compound, space group, system, functional, remark, net spin magnetization integrated over the cell [Bohr magnetons], largest atomic spin magnetic moment [Bohr magnetons]
c-boron monophosphide, -, "copper-on-boron substitution, 1 in 27", LDA, -, 0.016, 0.003
MgSiO3 post-perovskite, -, "point defect Cr_Si, 16.7% Cr substitution", r2SCAN+rVV10, -, 2, 1.820
Li2MgCdBi2, "P-4m2, No. 115", "point defect Ag_Mg, on 1 of 4 sublattice sites", r2SCAN+D3(BJ), doubtful, 0.407, 0.039
MgSeO4, "I-4, No. 82", "point defect As_O, on 1 of 16 sublattice sites", PBEsol, -, 1, 0.395
rock-salt PbSe, "Fm-3m, No. 225", "point defect Te_Pb, on 1 of 16 sublattice sites", HSE06, doubtful, 0.250, 0.130
Ag2HgGeS3Te, "Cm, No. 8", "point defect Bi_Te, on 1 of 4 sublattice sites", PBEsol, doubtful, 0.482, 0.108
La2NiPtO6, "C2/m, No. 12", "point defect Fe_Ni, on 1 of 4 sublattice sites", r²SCAN, not the ground state, 10, 3.607
Gd2SiO5, "P21/c, No. 14", "point defect As_Si, on 1 of 4 sublattice sites", BEEF-vdW, -, 57, 6.771